Calculated properties

1. Pca2_1 ZrO₂ (011) slab in vacuum (8 cation layers), polar c axis, Cl⁻ adsorption on the positive face and H⁺ adsorption on the negative face, 1 of each per 38 Å² surface cell: r2SCAN+rVV10 (remark: the same calculation in HSE06 missed its lab check; sensitive to the arrangement of H; the k-mesh can miss a band edge) ionization energy from the bulk VBM at the positive polar surface 8.74 eV, ionization energy from the bulk VBM at the negative polar surface 6.12 eV
2. Pca2_1 HfO₂ (100) slab in vacuum (8 cation layers), polar axis ∥ c, double-sided H₂O adsorption at 2 per 25 Å² per face: HSE06 on r2SCAN+rVV10 geometries (remark: not checked against measurements; sensitive to the arrangement of H; the k-mesh can miss a band edge) IP (average of both sides) 7.04 eV, E_vac − E_CBM averaged over both faces 0.83 eV, calculated energy gap (counting any surface states) 6.21 eV